DFT results

Crystal  System  Theory  Remark  Result
monoclinic hafnium oxide  Mg_Hf–W_Hf, charge +1, spin 1/2, about C1 symmetry, nucleus: O with 3 Hf at 2.04 to 2.18 Å, 2.75 Å from the atom with the most spin  HSE06  this charge is never the stable one  isotropic ¹⁷O hyperfine coupling a -8.49 MHz; axial ¹⁷O hyperfine coupling b (A∥ = a + 2b) -6.92 MHz; quadrupole coupling eQVzz/h of ¹⁷O 1.25 MHz; field-gradient asymmetry η 0.85; net spin on the atom (in its Voronoi cell) 0.038 electrons; net s spin on the atom (in its PAW sphere) 0.001 electrons
corundum (alumina)  Ca_Al–Si_Al, charge -1, spin 1/2, about C1 symmetry, nucleus: O with 3 Al at 1.80 to 1.94 Å, 2.36 Å from the atom with the most spin  DD-PBE0 on HSE06 geometries  this charge is never the stable one  isotropic ¹⁷O hyperfine coupling a -106 MHz; axial ¹⁷O hyperfine coupling b (A∥ = a + 2b) -12.0 MHz; quadrupole coupling eQVzz/h of ¹⁷O 2.32 MHz; net spin on the atom (in its Voronoi cell) 0.089 electrons